Computed values

missing O atom with H added, near the boundary of amorphous La$_{2}$O$_{3}$ on amorphous SiO$_{2}$, within non-crystalline SiO$_{2}$, 6.0 Å from interface no. 1 by TASK (remark: one site in one model; shallow levels aren't counted; the passivant doesn't stay bonded at the defect; includes a wider rearrangement of the stack; its depth differs with its charge) → stable charge with the Fermi level at the VBM of amorphous La2O3 3 e, stable charge with the Fermi level at the CBM of amorphous La2O3 -1 e